DFT results

BaPdPtO6 in P312 by r2SCAN -> phonon free energy F_ph(50 K) 65 meV atom⁻¹, phonon free energy F_ph(100 K) 62 meV atom⁻¹, phonon free energy F_ph(200 K) 51 meV atom⁻¹, phonon free energy F_ph(298 K) 32 meV atom⁻¹, phonon free energy F_ph(600 K) -61 meV atom⁻¹, phonon free energy F_ph(1000 K) -240 meV atom⁻¹
CuI in P-3m1 by r2SCAN+rVV10 -> phonon free energy F_ph(50 K) 16 meV atom⁻¹, phonon free energy F_ph(100 K) 7 meV atom⁻¹, phonon free energy F_ph(200 K) -25 meV atom⁻¹, phonon free energy F_ph(298 K) -68 meV atom⁻¹, phonon free energy F_ph(600 K) -247 meV atom⁻¹, phonon free energy F_ph(1000 K) -545 meV atom⁻¹
Sr2CuTe2F2 in P-4m2 by r2SCAN -> phonon free energy F_ph(50 K) 27 meV atom⁻¹, phonon free energy F_ph(100 K) 22 meV atom⁻¹, phonon free energy F_ph(200 K) 0.0 meV atom⁻¹, phonon free energy F_ph(298 K) -34 meV atom⁻¹, phonon free energy F_ph(600 K) -179 meV atom⁻¹, phonon free energy F_ph(1000 K) -432 meV atom⁻¹
InNi2La in Pmma by r2SCAN -> phonon free energy F_ph(50 K) 23 meV atom⁻¹, phonon free energy F_ph(100 K) 17 meV atom⁻¹, phonon free energy F_ph(200 K) -7 meV atom⁻¹, phonon free energy F_ph(298 K) -43 meV atom⁻¹, phonon free energy F_ph(600 K) -196 meV atom⁻¹, phonon free energy F_ph(1000 K) -460 meV atom⁻¹
V2ZnBaO7 in P2_1/c by r2SCAN -> phonon free energy F_ph(50 K) 68 meV atom⁻¹, phonon free energy F_ph(100 K) 66 meV atom⁻¹, phonon free energy F_ph(200 K) 53 meV atom⁻¹, phonon free energy F_ph(298 K) 34 meV atom⁻¹, phonon free energy F_ph(600 K) -63 meV atom⁻¹, phonon free energy F_ph(1000 K) -245 meV atom⁻¹
β-Sr2SiO4 in P21/c by r2SCAN -> phonon free energy F_ph(50 K) 69 meV atom⁻¹, phonon free energy F_ph(100 K) 67 meV atom⁻¹, phonon free energy F_ph(200 K) 56 meV atom⁻¹, phonon free energy F_ph(298 K) 37 meV atom⁻¹, phonon free energy F_ph(600 K) -56 meV atom⁻¹, phonon free energy F_ph(1000 K) -234 meV atom⁻¹
K2C2O4·H2O in C2/c by r2SCAN -> phonon free energy F_ph(50 K) 131 meV atom⁻¹, phonon free energy F_ph(100 K) 129 meV atom⁻¹, phonon free energy F_ph(200 K) 118 meV atom⁻¹, phonon free energy F_ph(298 K) 100 meV atom⁻¹, phonon free energy F_ph(600 K) 16 meV atom⁻¹, phonon free energy F_ph(1000 K) -141 meV atom⁻¹
BeGeAsP in I212121 by r2SCAN -> phonon free energy F_ph(50 K) 56 meV atom⁻¹, phonon free energy F_ph(100 K) 54 meV atom⁻¹, phonon free energy F_ph(200 K) 43 meV atom⁻¹, phonon free energy F_ph(298 K) 23 meV atom⁻¹, phonon free energy F_ph(600 K) -74 meV atom⁻¹, phonon free energy F_ph(1000 K) -259 meV atom⁻¹
beta-K2SO4-type Ba2SiO4 by r2SCAN -> phonon free energy F_ph(50 K) 65 meV atom⁻¹, phonon free energy F_ph(100 K) 62 meV atom⁻¹, phonon free energy F_ph(200 K) 47 meV atom⁻¹, phonon free energy F_ph(298 K) 25 meV atom⁻¹, phonon free energy F_ph(600 K) -79 meV atom⁻¹, phonon free energy F_ph(1000 K) -271 meV atom⁻¹
InF3 in R-3c by r2SCAN -> phonon free energy F_ph(50 K) 48 meV atom⁻¹, phonon free energy F_ph(100 K) 45 meV atom⁻¹, phonon free energy F_ph(200 K) 31 meV atom⁻¹, phonon free energy F_ph(298 K) 8 meV atom⁻¹, phonon free energy F_ph(600 K) -103 meV atom⁻¹, phonon free energy F_ph(1000 K) -307 meV atom⁻¹
α-SnS in Pnma by r2SCAN+rVV10 -> phonon free energy F_ph(50 K) 26 meV atom⁻¹, phonon free energy F_ph(100 K) 21 meV atom⁻¹, phonon free energy F_ph(200 K) -3 meV atom⁻¹, phonon free energy F_ph(298 K) -38 meV atom⁻¹, phonon free energy F_ph(600 K) -188 meV atom⁻¹, phonon free energy F_ph(1000 K) -447 meV atom⁻¹
SnRb4O4 in P-1 by r2SCAN -> phonon free energy F_ph(50 K) 37 meV atom⁻¹, phonon free energy F_ph(100 K) 31 meV atom⁻¹, phonon free energy F_ph(200 K) 9 meV atom⁻¹, phonon free energy F_ph(298 K) -23 meV atom⁻¹, phonon free energy F_ph(600 K) -163 meV atom⁻¹, phonon free energy F_ph(1000 K) -407 meV atom⁻¹
CaV2O10P2 in Fdd2 by r2SCAN+U -> phonon free energy F_ph(50 K) 89 meV atom⁻¹, phonon free energy F_ph(100 K) 88 meV atom⁻¹, phonon free energy F_ph(200 K) 82 meV atom⁻¹, phonon free energy F_ph(298 K) 69 meV atom⁻¹, phonon free energy F_ph(600 K) -2 meV atom⁻¹, phonon free energy F_ph(1000 K) -149 meV atom⁻¹
RuS2 in Pnnm by r2SCAN -> phonon free energy F_ph(50 K) 56 meV atom⁻¹, phonon free energy F_ph(100 K) 55 meV atom⁻¹, phonon free energy F_ph(200 K) 47 meV atom⁻¹, phonon free energy F_ph(298 K) 31 meV atom⁻¹, phonon free energy F_ph(600 K) -57 meV atom⁻¹, phonon free energy F_ph(1000 K) -231 meV atom⁻¹
RuU2C2 in I4/mmm by r2SCAN -> phonon free energy F_ph(50 K) 46 meV atom⁻¹, phonon free energy F_ph(100 K) 42 meV atom⁻¹, phonon free energy F_ph(200 K) 26 meV atom⁻¹, phonon free energy F_ph(298 K) 1 meV atom⁻¹, phonon free energy F_ph(600 K) -116 meV atom⁻¹, phonon free energy F_ph(1000 K) -329 meV atom⁻¹
CuInS2 in Pna21 by r2SCAN -> phonon free energy F_ph(50 K) 34 meV atom⁻¹, phonon free energy F_ph(100 K) 30 meV atom⁻¹, phonon free energy F_ph(200 K) 11 meV atom⁻¹, phonon free energy F_ph(298 K) -19 meV atom⁻¹, phonon free energy F_ph(600 K) -151 meV atom⁻¹, phonon free energy F_ph(1000 K) -386 meV atom⁻¹